Computed values

Calculations on In2Ga3Al2P7 (space group R3m) with PBEsol yield a heat of formation of -0.37 eV atom⁻¹.